Computed values

Within r2SCAN meta-GGA, SrPd$_3$P (P4/nmm) is found to have a mean Sr Bader volume of 17.2 Å3, a mean Pd Bader volume of 19.7 Å3 and a mean P Bader volume of 16.5 Å3.
Within r²SCAN+rVV10, NaPtCl$_5$ (C2/c) is found to have a mean Na Bader volume of 10.2 Å3, a mean Pt Bader volume of 14.4 Å3 and a mean Cl Bader volume of 27.7 Å3.